First-principles data

| formula | system | theory | remark | IIR per cell (E ⊥ surface) [km/mol] |
|---|---|---|---|---|
| α-cristobalite SiO2(101) with a single-silanol density of 4.9 nm⁻² | band of the bend of OH bonded to Si (mixed with the Si-O stretch of OH bonded to Si; one mode per cell) at the reacting site before the step O-HfCl3* + H2Se → O-HfCl2(SeH)* + HCl (earlier: HfCl4 binds at O-H and loses Cl as HCl), 1.6 nm² supercell | r2SCAN+rVV10 | not checked against measurements | 49 |
| otherwise H-terminated Si(110) | band of the Si-H stretch of SiH bonded to three Si (the higher in wavenumber of 2 such; 3 modes per cell) at the reacting site after the step GaCl3(g) → GaCl2* + Cl* (at two bonded surface atoms (bare Si and bare Si)), 1.3 nm² supercell | r2SCAN+rVV10 | not checked against measurements; the product may have lower forms | 12 |